Computed values

Task: estimate the DD-r2SCAN result for Cr at the Ga position (Cr_Ga) in beta-Ga2O3 in C2/m, #12 (Ga site with O coordination number 4 and average bond distance 1.84 Å, supercell moment 0 μB for charge +3, 1 μB for charge +2) (remark: such values missed their lab check).
Answer: vertical photoluminescence energy for electron capture at charge +3 3.60 eV

Q: What does HISS give for Os on Al's site in α-Al2O3 in R-3c (net spin 1 μB at charge 0 and 0 μB at charge -1) (remark: such values missed their lab check)?
A: The vertical photoluminescence energy for electron capture at charge 0 is 2.68 eV, the vertical photoionization energy for electron emission from charge state -1 is 5.01 eV, the photon energy of vertical emission on hole capture at charge -1, if radiative is 4.44 eV and the vertical photoionization energy for hole emission from charge state 0 is 6.77 eV.

Q: What does HISS give for Sn at the Hf position neighboring the O vacancy (Sn_Hf–V_O) in monoclinic HfO2 (O site with Hf coordination number 3 and average bond distance 2.08 Å, supercell moment 1 μB for charge -1, 0 μB for charge -2) (remark: the host also self-traps holes; such values missed their lab check)?
A: The photon energy of vertical emission on hole capture at charge -2, if radiative is 4.97 eV and the vertical photoionization energy for hole emission from charge state -1 is 6.57 eV.

Q: What does HISS give for Se at the N position (Se_N) in β-Si3N4 (N site with Si coordination number 3 and average bond distance 1.74 Å, supercell moment 1 μB for charge -2, 0 μB for charge -3) (remark: it has rearranged away from the named sites; one charge is never the lowest (negative U); such values missed their lab check)?
A: The vertical photoluminescence energy for electron capture at charge -2 is 0.38 eV, the vertical photoionization energy for electron emission from charge state -3 is 3.09 eV, the photon energy of vertical emission on hole capture at charge -3, if radiative is 3.53 eV and the vertical photoionization energy for hole emission from charge state -2 is 6.24 eV.

Task: estimate the HSE06 hybrid DFT result for Te at the O position (Te_O) in monoclinic ZrO2 (4-fold Zr-coordinated O site, mean distance 2.21 Å, total magnetic moment 1 μB for q = +5 and 0 μB for q = +4, metastable configuration for q = +4) (remark: it has rearranged away from the named sites; one charge is never the lowest (negative U); an unsure charge correction; the host also self-traps holes; such energies were too low in their lab check).
Answer: photon energy of vertical emission on hole capture at charge +4, if radiative 0.44 eV and vertical photoionization energy for hole emission from charge state +5 2.24 eV

Q: What does HISS give for an Ag interstitial (Ag_i) in 4H-SiC (total spin moment of 1 μB in the +2 charge state and 0 μB in the +1 charge state, with a metastable structure in the +1 charge state) (remark: such values missed their lab check)?
A: The vertical photoluminescence energy for electron capture at charge +2 is 2.49 eV, the vertical photoionization energy for electron emission from charge state +1 is 3.19 eV, the photon energy of vertical emission on hole capture at charge +1, if radiative is 0.49 eV and the vertical photoionization energy for hole emission from charge state +2 is 1.19 eV.

Task: estimate the HSE06 hybrid DFT result for S at the O position (S_O) in bixbyite In2O3 (net magnetization 1 μB (q = +1), 0 μB (q = 0)) (remark: one charge is never the lowest (negative U); the host also self-traps holes; such energies were too low in their lab check).
Answer: photon energy of vertical emission on hole capture at charge 0, if radiative 0.17 eV and vertical photoionization energy for hole emission from charge state +1 2.35 eV

Q: What does HISS give for the Ga vacancy neighboring the O vacancy (V_Ga–V_O) in ZnGaInO4 in P2/m, #10 (cation-ordered cell, O site with 2 Ga + 2 Zn neighbours and average bond length 1.99 Å, M = 1 μB at charge 0, M = 0 μB at charge -1) (remark: such values missed their lab check)?
A: The vertical photoluminescence energy for electron capture at charge 0 is 0.94 eV, the vertical photoionization energy for electron emission from charge state -1 is 3.57 eV, the photon energy of vertical emission on hole capture at charge -1, if radiative is 0.47 eV and the vertical photoionization energy for hole emission from charge state 0 is 3.10 eV.

Q: What does DD-r2SCAN give for a Nb interstitial (Nb_i) in diamond cubic Si (net magnetization 2 μB (q = +1), 1 μB (q = 0)) (remark: such values missed their lab check)?
A: The vertical photoluminescence energy for electron capture at charge +1 is 0.51 eV, the vertical photoionization energy for electron emission from charge state 0 is 0.67 eV, the photon energy of vertical emission on hole capture at charge 0, if radiative is 0.48 eV and the vertical photoionization energy for hole emission from charge state +1 is 0.63 eV.

Q: What does r2SCAN meta-GGA give for a H interstitial neighboring interstitial O (H_i–O_i) in α-quartz SiO2 in P3221, #154 (total spin moment of 1 μB in the 0 charge state and 0 μB in the -1 charge state, with a metastable structure in the -1 charge state) (remark: such energies were too low in their lab check)?
A: The vertical photoluminescence energy for electron capture at charge 0 is 2.29 eV, the vertical photoionization energy for electron emission from charge state -1 is 5.90 eV, the photon energy of vertical emission on hole capture at charge -1, if radiative is 0.71 eV and the vertical photoionization energy for hole emission from charge state 0 is 4.32 eV.

Q: What does DD-r2SCAN give for Pt on Hf's site in HfZrO4 in Pc (net spin 0 μB at charge -2 and 1 μB at charge -3, in a metastable form at charge -2) (remark: it has rearranged away from the named sites; one charge is never the lowest (negative U); the host also self-traps holes; such values missed their lab check)?
A: The photon energy of vertical emission on hole capture at charge -3, if radiative is 2.60 eV and the vertical photoionization energy for hole emission from charge state -2 is 6.20 eV.

Q: What does DD-r2SCAN give for substitutional Ag (Ag_Ge) in Ge-I (net magnetization 0 μB (q = +1), 1 μB (q = 0)) (remark: the spin is unsure; depends on the cell's size; such values missed their lab check)?
A: The vertical photoluminescence energy for electron capture at charge +1 is 0.57 eV, the vertical photoionization energy for electron emission from charge state 0 is 0.65 eV, the photon energy of vertical emission on hole capture at charge 0, if radiative is 0.06 eV and the vertical photoionization energy for hole emission from charge state +1 is 0.13 eV.

Q: What does HSE06 hybrid DFT give for Co at the Ga position (Co_Ga) in wurtzite GaN in P63mc, #186 (net magnetization 4 μB (q = 0), 3 μB (q = -1)) (remark: such energies were too low in their lab check)?
A: The vertical photoluminescence energy for electron capture at charge 0 is 1.24 eV, the vertical photoionization energy for electron emission from charge state -1 is 2.25 eV, the photon energy of vertical emission on hole capture at charge -1, if radiative is 0.96 eV and the vertical photoionization energy for hole emission from charge state 0 is 1.98 eV.

Q: What does r2SCAN meta-GGA give for Hg at the Si position (Hg_Si) in zincblende SiGe (ordered alloy, total magnetic moment 2 μB for q = 0 and 1 μB for q = -1) (remark: the spin is unsure; such energies were too low in their lab check)?
A: The vertical photoluminescence energy for electron capture at charge 0 is 0.47 eV, the vertical photoionization energy for electron emission from charge state -1 is 0.56 eV, the photon energy of vertical emission on hole capture at charge -1, if radiative is 0.22 eV and the vertical photoionization energy for hole emission from charge state 0 is 0.31 eV.

Q: What does DD-r2SCAN give for the Al vacancy (V_Al) in w-AlN (net magnetization 3 μB (q = 0), 2 μB (q = -1)) (remark: such values missed their lab check)?
A: The vertical photoluminescence energy for electron capture at charge 0 is 3.43 eV, the vertical photoionization energy for electron emission from charge state -1 is 4.85 eV, the photon energy of vertical emission on hole capture at charge -1, if radiative is 1.80 eV and the vertical photoionization energy for hole emission from charge state 0 is 3.22 eV.

Q: What does HSE06 hybrid DFT give for an Ir interstitial (Ir_i) in zincblende GaAs (total spin moment of 2 μB in the +1 charge state and 1 μB in the 0 charge state, with a metastable structure in the +1 charge state) (remark: the spin is unsure; such energies were too low in their lab check)?
A: The vertical photoluminescence energy for electron capture at charge +1 is 0.73 eV, the vertical photoionization energy for electron emission from charge state 0 is 1.26 eV, the photon energy of vertical emission on hole capture at charge 0, if radiative is 0.09 eV and the vertical photoionization energy for hole emission from charge state +1 is 0.62 eV.

Task: estimate the r2SCAN meta-GGA result for a vacancy of P in zinc-blende InP in F-43m (net spin 1 μB at charge +2 and 0 μB at charge +1) (remark: one charge is never the lowest (negative U); one charge would lose its carrier to a band; such energies were too low in their lab check).
Answer: vertical photoluminescence energy for electron capture at charge +2 0.62 eV and vertical photoionization energy for hole emission from charge state +2 0.41 eV